Computed values

Task: estimate the LAK ΔSCF on r²SCAN geometries result for an In atom (neighbours O at 2.01, 2.09, 2.13, 2.14 and 2.32 Å; nearest metal In at 3.13 Å; 2.61 Å from the defect) at interstitial H (charge +1; as a hydroxyl; nearest metals Zn at 2.6 Å, In at 2.6 Å, In at 2.7 Å, In at 2.7 Å and In at 2.8 Å) in amorphous In-Ga-Zn-O (In:Ga:Zn = 5:1:3) (remark: not checked against measurements; a learned potential made the glass; without the cell's charged background, about 0.2 eV higher per unit of positive charge).
Answer: ΔBE(In 3d) relative to the In mean in the defect-free film 0.18 eV

Task: estimate the r²SCAN on r²SCAN+rVV10 geometries result for intact adsorbed aniline on fluorine-terminated m-HfO2(001) with a bridging F density of 7.6 nm⁻² (surface concentration Γ = 0.95 nm⁻²) (remark: one of several forms of this termination; the surface is metastable, as it has a lower form).
Answer: adsorbate-induced vacuum level shift relative to the adsorbate-free surface -0.77 eV

Q: What does DFT (PBEsol) give for the band of the wag of NH2 bonded to Al and Hf (mixed with the bend of NH bonded to three Al; one mode per cell) at the reacting site after the step N-H* + N-Hf(NH2)3* → (N)2Hf(NH2)2* + NH3 (earlier: HfCl4 binds at N-H and loses Cl as HCl, then NH3 replaces the grafted group's Cl with NH2, releasing HCl (three times)) on AlN(10-10) passivated with one NH2 group on every outermost Al and one H atom on every outermost N (simulation cell of 0.9 nm²) (remark: not checked against measurements; the product may have lower forms; rough, from few k-points)?
A: The infrared intensity per cell, sum of the two in-plane polarizations is 120 km/mol.

Q: What does all-electron r²SCAN ΔSCF on r²SCAN+rVV10 geometries give for a C atom (bonded to 3 F and C; one of 2 alike) of gaseous hexafluoroethane (C2F6) (isolated molecule)?
A: The XPS chemical shift of C 1s vs. C bonded to 4 H in CH4(g) is 8.68 eV.

Q: What does TASK give for a V_N–F complex near the Si3N4/polar GaN interface (6.0 Å deep in GaN, interface 2, N-face (000-1) GaN/Si3N4) (remark: one site in one model; the same calculation in HSE06 missed its lab check)?
A: The defect transition level (+2/0) above E_V of GaN is 2.32 eV.

Task: estimate the HSE06 hybrid DFT result for an interstitial molybdenum atom in α-Al2O3 (charge +1, spin 1/2, about Ci symmetry, nucleus: Al with 6 O at 1.80 to 2.17 Å and 1 Mo at 2.26 Å, 2.26 Å from the atom with the most spin, mean of 2 alike) (remark: the isotropic part lacks core polarization).
Answer: smallest-magnitude principal value of the ²⁷Al hyperfine tensor -23.1 MHz, aluminum-27 A-tensor principal value ranked second by magnitude -25.0 MHz and largest-magnitude principal component of A(²⁷Al) -25.4 MHz

Q: What does PBEsol on rescaled r²SCAN geometries give for a free-standing [110] NW (diameter 0.47 nm) of Al3Ti in I4/mmm, No. 139 (Strukturbericht D0_22, Al4Ti2 (6 atoms per repeat), competing spin-polarized configuration, peak local moment 0.91 μB, net magnetization 1.84 μB) (remark: not checked against measurements; partly reconstructed from the ideal cut; another spin state competes)?
A: The ballistic Landauer conductance normalised to wire cross-sectional area (axial current, 300 K) is 0.681 ×10¹⁵ S/m².

Task: estimate the rev-vdW-DF2 result for the band of the C-H stretch of CH3 bonded to three Mo (one mode per cell) at the reacting site after the step OMe* → O* + CH3* (earlier: OMe is adsorbed alone) on clean Mo(110) surface (simulation cell of 1.1 nm²) (remark: not checked against measurements; the product may have lower forms).
Answer: out-of-plane IR intensity per cell 0.1 km/mol

Task: estimate the rev-vdW-DF2//r²SCAN+rVV10 result for W(CO)6 on alpha-cristobalite SiO2(101) bearing 4.9 surface Si-CH3 groups per nm² (not dissociated, surface concentration 0.61E14 cm-2) (remark: not checked against measurements).
Answer: energy of adsorption, negative when adsorption is favorable -0.29 eV

Task: estimate the r²SCAN+rVV10 result for the reaction Y-O + NH3 → Y-NH2 + H-O of one molecule with one Y-O bond in a-Y2Si2O7 (representative Y–O bond of 2.37 Å, attacked Y 7-coordinated by O, leaving O bonded to 1 Si and 2 Y at 87° and 129° to the bond, product state) (remark: a learned potential made the glass; other bonds change too; the attacked bond doesn't fully break).
Answer: Bader charge on Y at the site of attack 2.30 e, Bader charge of the leaving oxygen -1.44 e, Bader charge on the N atom of the molecule -1.52 e and atoms-in-molecules (AIM) net charge of the transferred hydrogen 0.63 e

Q: What does r²SCAN+rVV10 give for the band of the torsion of SiH2 bonded to Si (mixed with the motion of the slab's own bonds; the lower in wavenumber of 2 such; one mode per cell) at the reacting site after the step Si2H6(g) → Si2H5* + H* (at the two atoms of one dimer (bare Si and bare Ge)) on clean, 2×1-reconstructed (001) face of silicon (simulation cell of 2.4 nm²) (remark: not checked against measurements; the product may have lower forms; less sure, as it couples to atoms that were held)?
A: The out-of-plane IR intensity per cell is 0.0 km/mol.

Q: What does r2SCAN meta-GGA give for a Ga atom (bonded to 5 O; 3.56 Å from the defect) at interstitial H (charge -1; as H on metal; nearest metals Ga at 1.5 Å, Ga at 2.7 Å, Ga at 2.9 Å, In at 3.2 Å and Ga at 3.3 Å) in non-crystalline In-Ga oxide of metal composition In:Ga = 1:5 (remark: not checked against measurements; a learned potential made the glass; usually not the lowest form at this charge; includes a lasting rearrangement of the glass; without the cell's charged background, about 0.2 eV higher per unit of positive charge; with the core hole its sign may differ)?
A: The Ga 1s BE shift (initial state only) vs. mean Ga BE of the defect-free film is 0.05 eV and the Ga 1s BE shift (initial state only, same atom, defective minus pristine) is -0.05 eV.

Q: What does transition-state theory on r²SCAN+rVV10 give for one Co adatom on the Ag(111) surface biaxially compressed by 1.5% (remark: not checked against measurements; only a scale, as the barrier is under 3 kT)?
A: The k_hop per path along the easiest direction (T = 25 °C) is 2.8e+11 s⁻¹, the k_hop per path along the easiest direction (T = 100 °C) is 4.1e+11 s⁻¹, the k_hop per path along the easiest direction (T = 250 °C) is 6.6e+11 s⁻¹ and the k_hop per path along the easiest direction (T = 400 °C) is 8.5e+11 s⁻¹.

Task: estimate the ωB97M-V/SMD//B3LYP-D4 result for the aqueous cleavage of the Si-O bond of Si(OH)2F-OSiH3 (a cluster model of SiO2) by HF (4 further explicit waters, etchant at 1 mol/L, associative path) (remark: this method missed its lab check).
Answer: electronic energy ΔE of the prereaction complex referenced to the free reactants -47.7 kJ/mol, ΔE‡_el (separated reactants → TS1, Si-F bond formation) -31.8 kJ/mol, electronic energy of intermediate 1 (adduct) referenced to the infinitely separated reactants -60.6 kJ/mol, electronic energy of TS2 (H transfer) relative to the separated reactants -32.3 kJ/mol, ΔE_elec of INT2 (adduct) vs. separated reactants -40.3 kJ/mol and E_elec(TS3, Si–O cleavage) − ΣE_elec(isolated reactants) -36.9 kJ/mol

Task: estimate the r2SCAN meta-GGA result for a zirconium–oxygen divacancy (V_Zr–V_O) in HfZrO4 in Pc, No. 7 (O site, 1 Hf + 2 Zr neighbours at a mean 2.11 Å, net moment 1 μB at charge +1 and 0 μB at charge 0, metastable form at charge +1) (remark: such energies were too low in their lab check).
Answer: vertical PL energy, conduction band electron captured by the defect at q = +1 3.00 eV

Q: What does r2SCAN meta-GGA give for a Zn atom (bonded to 3 O and 1 H; to 4 O without the defect; 1.90 Å from the defect) at an O vacancy holding two H (charge 0; as two H on metals; the missing O was bonded to 1 In and 3 Zn; nearest metals Zn at 1.8 Å, In at 1.9 Å, Zn at 2.0 Å, Zn at 3.2 Å and Zn at 3.2 Å) in low-density a-InGaZnO4 (ρ = 4.75 g/cm³) (remark: not checked against measurements; a learned potential made the glass; includes a lasting rearrangement of the glass; with the core hole its sign may differ)?
A: The Zn 1s BE shift (initial state only) vs. mean Zn BE of the defect-free film is 0.82 eV and the Zn 1s BE shift (initial state only, same atom, defective minus pristine) is 0.96 eV.

Q: What does ωB97X-D3(BJ) give for the transition structure for formation of GaH3 and SiH3F via gas-phase ligand exchange of GaH2F with SiH4 (singlet PES)?
A: The unsigned imaginary frequency ν_i is 310 1/cm, the r_Ga–Si (extra reactant–reactant bond) is 2.81 angstrom, the Mayer bond order (MBO) of the additional Ga–Si bond linking the reactants is 0.20 and the sum of Hirshfeld charges on the atoms of the first reactant is 0.01 e.

Q: What does DFT (PBEsol) give for perovskite SrTiO3 with 1 Na for Sr and 1 Ta for Ti in 8 formula units (one quasi-random cell, stress-free, space group Cm, pseudocubic axes a ≤ b ≤ c) (remark: the same calculation in r2SCAN+rVV10 missed its lab check; the cell is polar, so this may be a frozen ferroelectric's response; omits the quantum motion that keeps real SrTiO3 non-polar)?
A: The frequency of the a-polarised soft phonon is 94 1/cm, the soft-mode frequency ω_s in the b direction is 31 1/cm, the soft-mode frequency along the c axis is 31 1/cm, the a-axis soft-mode contribution normalized to the a-axis ionic dielectric constant is 0.11, the ratio of the soft-mode dielectric strength to the ionic permittivity along b is 0.12 and the soft-mode fraction of the ionic dielectric tensor component ε_ion,cc is 0.12.

Task: estimate the DFT (PBEsol) result for Ag randomly substituted for Co in CoSi2 in Fm-3m, No. 225 (defect-to-lattice-site ratio 12.1:100, corresponding to 36% of the cobalt positions).
Answer: typical Ag–Ag nearest-neighbor distance 3.77 angstrom, typical distance d(Ag–Co) to the closest Co atom 3.85 angstrom, typical distance d(Ag–Si) to the closest Si atom 2.49 angstrom, typical Co–Co nearest-neighbor distance 3.78 angstrom, typical distance d(Co–Si) to the closest Si atom 2.28 angstrom and typical Si–Si nearest-neighbor distance 2.55 angstrom

Task: estimate the BEEF-vdW on rescaled rev-vdW-DF2 geometries result for interstitial H in the Pd(111) subsurface (9 H adatoms per cell (15.1 nm⁻²), the most weakly bound one moved to its preferred subsurface site no deeper than 2.15 Å while the rest remain adsorbed) (remark: the same calculation in rev-vdW-DF2 missed its lab check on pure metals).
Answer: energy referenced to hydrogen adsorbed on the surface 0.28 eV

Q: What does G0W0@ωB97X-D3(BJ)//ωB97X-D3(BJ) give for gaseous MoHF (name: fluorohydridomolybdenum) (remark: not checked against measurements)?
A: The E_B of occupied level 1 (numbered from the HOMO, degenerate levels grouped) is 8.7 eV, the E_B of occupied level 2 (numbered from the HOMO, degenerate levels grouped) is 9.0 eV, the E_B of occupied level 3 (numbered from the HOMO, degenerate levels grouped) is 9.5 eV, the E_B of occupied level 4 (numbered from the HOMO, degenerate levels grouped) is 11.0 eV, the E_B of occupied level 5 (numbered from the HOMO, degenerate levels grouped) is 11.5 eV and the E_B of occupied level 6 (numbered from the HOMO, degenerate levels grouped) is 14.0 eV.

Q: What does HSE06 ΔSCF on r²SCAN geometries give for a Zn atom (neighbours O at 1.91, 1.93, 2.01 and 2.01 Å; nearest metal Zn at 2.77 Å; 2.27 Å from the defect) at interstitial H (charge +1; as a hydroxyl; nearest metals Zn at 2.3 Å, Zn at 2.5 Å, Zn at 2.5 Å, Zn at 2.6 Å and Zn at 2.7 Å) in non-crystalline Ga-Zn oxide of metal composition Ga:Zn = 1:5 (remark: not checked against measurements; a learned potential made the glass; without the cell's charged background, about 0.2 eV higher per unit of positive charge)?
A: The ΔBE(Zn 2p) relative to the Zn mean in the defect-free film is -0.16 eV.

Task: estimate the HSE06-D3(BJ)//r²SCAN+rVV10 result for the etch step (*N)2(*NH)Si(OH) + HF(g) + NH3(g) → (*N)2(*NH)SiF + H2O(g) + NH3(g) (HF replacing OH, with NH3 as the proton's relay) on β-Si3N4(0001) surface with 6.0 OH groups and 6.0 NH groups per nm² (in-plane cell area of 1.50 nm²) (remark: not checked against measurements; a proton is already shared or passed in the adsorbed state; the surface is metastable, as it has a lower form).
Answer: total binding energy of the two coadsorbed reactants relative to the free molecules and surface (negative if bound) -1.42 eV

Task: estimate the r2SCAN meta-GGA result for an O atom (bonded to 3 In and 1 Ga at 2.00 to 2.20 Å) in non-crystalline In-Ga oxide of metal composition In:Ga = 2:1 (pristine, quenched model 6) (remark: such values missed their lab check; a learned potential made the glass).
Answer: nuclear quadrupole coupling constant C_Q of ¹⁷O -1.76 MHz and asymmetry parameter η of the electric field gradient tensor 0.82